harmonic transition-state theory on r2SCAN+rVV10//rev-vdW-DF2 run on reaction Ru(C2H5)Cp(CO)2* → Ru(C2H5)Cp(CO)* + CO* on Ru(10-15) precovered with 4.1 C2H5 per nm², simulation cell of 1.69 nm² in the surface plane (remark: the same calculation in rev-vdW-DF2 missed its lab check on clean surfaces' barriers; any barrier to entering the layer is left out; may be too fast, as any rise to the separated fragments isn't counted) finished: log10 of the reactive uptake coefficient at 300 °C, excluding site blocking by the layer = 0.0
PBEsol on r2SCAN geometries run on W₂C (P3̄1m, No. 162), dissolved Rh, Δμi ≤ 0 and vacancy E_f ≥ 0 as the only bounds on the rich limits, no limits from other compounds (remark: not checked against measurements) finished: activation energy for interstitial diffusion at equilibrium under W-rich conditions, referenced to the most stable site = 4.81 eV, activation energy for interstitial diffusion at equilibrium under C-rich conditions, referenced to the most stable site = 4.92 eV
rev-vdW-DF2//r2SCAN+rVV10 run on (101̄4) NiCl₂ with one additional NiCl₂ unit, reaction Ni* + 2 Cl* + 2 HNMe2(g) → Ni(NMe2)2(g) + 2 HCl(g) at the added Ni atom (originally bonded to 4 Cl), lateral cell area of 1.44 nm² (remark: r2SCAN+rVV10 missed its lab check on which materials etch; its electronic state is in doubt) finished: energy of the overall reaction per atom removed = 2.07 eV
binary-encounter-Bethe (BEB) theory on G0W0 levels//ωB97X-D3(BJ) run on gaseous ZrCl3(NH2), name: amidotrichlorozirconium (remark: not checked against measurements) finished: total electron-impact ionization cross section Q_ion(100 eV) = 16.6 Å², total electron-impact ionization cross section Q_ion(200 eV) = 12.9 Å², total electron-impact ionization cross section Q_ion(500 eV) = 7.46 Å², total electron-impact ionization cross section Q_ion(1000 eV) = 4.49 Å²
r2SCAN+rVV10//rev-vdW-DF2 run on reaction Al(N(CH3)2)(acac)* → Al(acac)* + N(CH3)2* on Al-terminated Ni2Al3(10-11), acac: acetylacetonate (remark: this method puts whole depositions too far uphill) finished: reaction energy at infinite separation of the adsorbed species = 0.34 eV
ωB97X-D3(BJ) run on gas-phase reaction between RuOF₄ and GeH₃ yielding RuOF₃ and GeH₃F by abstraction finished: Hirshfeld atomic charge of ruthenium in product 1 = 0.94 e, new Ge–F bond length in the second product = 1.75 Å, MBO of the newly formed Ge–F bond in product 2 = 0.92, Hirshfeld charge at the Ge center of the second product = 0.41 e
HSE06-D3(BJ)//r2SCAN+rVV10 with a CCSD(T) cluster correction run on α-cristobalite SiO₂(101) slab terminated by 4.9 single Si–OH groups per nm² of surface, etch step (*O)3SiF + HCl(g) + NH3(g) → (*O)2SiClF + *OH + NH3(g) (HCl breaking the Si-O back bond, with NH3 as the proton's relay), periodic slab with a lateral area of 1.63 nm² (remark: not checked against measurements; a proton is already shared or passed in the adsorbed state) finished: coadsorption energy E_coads of both reactant molecules (negative = bound) = -1.82 eV
CCSD(T)//ωB97X-D3(BJ) run on the gas-phase protolysis Al(C2H5)F2 + HF → AlF3 + C2H6 (remark: the same calculation in ωB97M-V missed its lab check on activation energies) finished: enthalpy barrier at 298 K with respect to the free reactants on the singlet potential energy surface = -19.5 kJ/mol
r2SCAN meta-GGA run on amorphous In-Ga-Zn oxide (In:Ga:Zn = 1:4:1), O atom (bonded to 1 In, 2 Ga and 1 Zn; to 1 In and 2 Ga without the defect; 2.65 Å from the defect) at an O vacancy with one H 2.6 Å away (charge -1; as H on metal; the missing O was bonded to 1 In and 2 Ga; the metals nearest to the vacant site are Ga at 1.4 Å, In at 1.9 Å, Ga at 2.1 Å, Zn at 3.1 Å and Ga at 3.4 Å) (remark: not checked against measurements; a learned potential made the glass; metals trap two of the electrons, and in HSE06 such forms are almost never as stable as charge +1; without the cell's charged background, about 0.2 eV higher per unit of positive charge; with the core hole its sign may differ) finished: ΔEB(O 1s, initial state) with respect to the pristine-film O average = -0.05 eV, initial-state chemical shift of the O 1s XPS binding energy from the same atom's defect-free value = 0.13 eV
G0W0@r2SCAN + r2SCAN+rVV10 relaxation energies run on cristobalite-like GeSe₂ (I4̄2d, No. 122), Pd atom occupying a Ge lattice site (remark: less sure for a partly filled d or f shell; a charge may not be stable; not converged with the cell's size; not checked against measurements) finished: (2-/3-) defect level above the top of the valence band = 2.48 eV
r2SCAN+rVV10 run on Pd_3 cluster on a 1T-SnS₂ monolayer, energetically preferred flat adsorption geometry finished: shortest intracluster Pd–Pd distance = 2.73 Å, minimum distance to surface S atoms = 2.38 Å, Bader net charge on the supported cluster (positive = electron-deficient) = 0.24 e, μ_spin(cluster), Hirshfeld = 0.0 μB, cluster–support adhesion energy, E_adh (gas-phase cluster fixed in the adsorbed geometry as reference, positive for binding) = 6.16 eV
rev-vdW-DF2 run on Hf(NH)Cl₂ adsorbate on the Hf/N-terminated HfN(100) facet (remark: this method missed its lab check) finished: formation energy relative to Hf(s), HCl(g), NH₃(g) and H₂(g) = -5.78 eV
DFT (PBEsol) run on HfO₂:(Y,Ta) in the polar Pca2₁ phase, on 6.25% and 6.25% of cation sites respectively, -2% biaxially strained (001) film, disorder represented by a single Hf₂₈Y₂Ta₂O₆₄ SQS, concerted polarization flip along the tetragonal pathway (remark: the same calculation in r2SCAN+rVV10 missed its lab check; real films switch at far lower fields) finished: theoretical intrinsic coercivity from the steepest slope of the polarization-reversal path, forward = 20.3 MV/cm, Ec (intrinsic, max. path slope, backward) = 24.4 MV/cm
r2SCAN+rVV10 run on shorted capacitor of wurtzite Al0.67Sc0.33N (0001) on Pt(111) and under Ti(0001), 8 cation planes thick, ordered alloy with zigzag chains of the rarer cation, fcc Pt and hcp Ti strained to fit the film, single domain, polarized toward the top interface (remark: not checked against measurements; an electrode reconstructed; an interface reacted) finished: electric field across the film thickness (negative when opposing the polarisation) = -3.6 MV/cm
transition-state theory with Eckart tunneling on ωB97M-V//ωB97X-D3(BJ) run on vapor-phase oxidative addition (OA) step Ni(CO)₃ + H₂S → NiH(SH)(CO)₃ (remark: this method missed its lab check on rates; may be far slower at low pressure) finished: high-pressure-limit log₁₀(reaction efficiency per collision) at 100 °C = -17.6, high-pressure-limit log₁₀(reaction efficiency per collision) at 200 °C = -14.6, high-pressure-limit log₁₀(reaction efficiency per collision) at 300 °C = -12.7, high-pressure-limit log₁₀(reaction efficiency per collision) at 400 °C = -11.3
r2SCAN meta-GGA run on rhombohedral perovskite AlLaO₃, N atom occupying an O lattice site next to an O vacancy, charge +3, C1 symmetry, further mode above the host's phonon bands: the 3rd highest of 3, largest on an O with 2 Al and 3 La as neighbours finished: harmonic vibrational frequency = 832 cm⁻¹
r2SCAN+rVV10 run on bare Mo(110), gain peak (mostly the rock of CH3 bonded to N) in the infrared difference spectrum (after less before, reacting groups only, field normal to the surface, 20 cm-1 line width) of the step SiMe3(NMe2) → SiMe3* + NMe2*, 1.1 nm² cell (remark: not checked against measurements; the product may have lower forms) finished: increase in infrared intensity per cell (equivalent single line of the same height) = 3.8 km/mol
DD-PBE0 on r2SCAN+rVV10 cells run on amorphous-phase Si₂N₂O (remark: a learned potential made the glass) finished: computed band gap including tail states = 5.89 eV
PBE0-D3(BJ)//ωB97X-D3(BJ) run on vapor-phase ligand metathesis of B(CH₂CH₃)(CH₃)₂ with Zn(C₂H₅)₂ giving B(CH₂CH₃)₂(CH₃) and Zn(C₂H₅)(CH₃) (remark: not checked against measurements) finished: TS enthalpy at 298 K relative to separated reactants (singlet pathway, step 2 of 2) = 3.8 kJ/mol
r2SCAN ΔSCF run on In₂O₃ in the amorphous phase, O atom (neighbours In at 2.08 Å (which has 5 O), In at 2.20 Å (6 O), In at 2.29 Å (5 O), In at 2.45 Å (6 O); 2.32 Å from the defect) at an O vacancy (charge +2; the missing O was bonded to 4 In; nearest metals In at 2.5 Å, In at 2.5 Å, In at 2.5 Å, In at 2.7 Å and In at 3.5 Å) (remark: not checked against measurements; a learned potential made the glass; without the cell's charged background, about 0.2 eV higher per unit of positive charge) finished: O 1s core-level shift (CLS) from the mean O binding energy in the pristine film = 0.10 eV
r2SCAN meta-GGA run on amorphous In-Ga-Zn oxide (In:Ga:Zn = 4:1:1), O atom (bonded to 3 In and 1 Zn; 3.84 Å from the defect) at interstitial H (charge -1; as a hydroxyl; nearest metals In at 2.6 Å, In at 2.7 Å, In at 2.7 Å, In at 2.7 Å and In at 2.7 Å) (remark: not checked against measurements; a learned potential made the glass; the structure isn't a minimum in HSE06; it may ionize in a larger cell; metals trap two of the electrons, and in HSE06 such forms are almost never as stable as charge +1; without the cell's charged background, about 0.2 eV higher per unit of positive charge; with the core hole its sign may differ) finished: ΔEB(O 1s, initial state) with respect to the pristine-film O average = -0.21 eV, initial-state chemical shift of the O 1s XPS binding energy from the same atom's defect-free value = -0.24 eV
LAK ΔSCF on r2SCAN geometries run on indium gallium oxide (amorphous, 1 In per 2 Ga), O atom (neighbours Ga at 1.83 Å (which has 4 O), In at 2.04 Å (5 O), In at 2.12 Å (5 O); 2.56 Å from the defect) at interstitial H (charge -1; as H on metal; nearest metals Ga at 1.7 Å, In at 1.9 Å, Ga at 3.1 Å, Ga at 3.2 Å and In at 3.2 Å) (remark: not checked against measurements; a learned potential made the glass; usually not the lowest form at this charge; includes a lasting rearrangement of the glass; without the cell's charged background, about 0.2 eV higher per unit of positive charge) finished: O 1s core-level shift (CLS) from the mean O binding energy in the pristine film = -0.02 eV
HSE06 hybrid DFT run on h-BN (P6₃/mmc, No. 194), B antisite on the N site next to a B antisite on the N site, at the measured lattice, charge +1, spin 1/2, about Cs symmetry, nucleus: B with 4 B at 1.56 to 1.81 Å, part of the defect and with the most spin, mean of 2 alike finished: boron-11 quadrupole coupling constant (QCC) = 4.38 MHz, η = 0.86, Voronoi spin population of the atom = 0.251 electrons, s-orbital spin population in the atom's PAW sphere = 0.008 electrons, l = 1 component of the spin population in the atom's PAW sphere = 0.118 electrons
r2SCAN meta-GGA run on IrO₂ (P4₂/mnm, No. 136), C trapped at a vacancy of Ir (remark: not checked against measurements) finished: log10 of the vacancy concentration per host atom required to trap 50% of the C at 100 °C = -72.5, log10 of the vacancy concentration per host atom required to trap 50% of the C at 400 °C = -40.2, log10 of the vacancy concentration per host atom required to trap 50% of the C at 800 °C = -25.1